DFT results

## ordered GaSe0.5S0.5 (P-6m2)
r2SCAN+rVV10 results
rigidity modulus: 21 GPa
Young modulus: 52 GPa

## MoGa12 (Im-3m)
r²SCAN results
rigidity modulus: 58 GPa
Young modulus: 142 GPa

## hcp magnesium
r²SCAN results
ΔH_f: 0.00 eV per atom

## lanthanum diiodide (LaI2) (I4/mmm)
vdW-DF3-opt2 results
mass density: 6.18 g/cm3
decomposition energy ΔE_d (compound minus competing phases): -34 meV/atom
N(E_F): 0.42 per eV per atom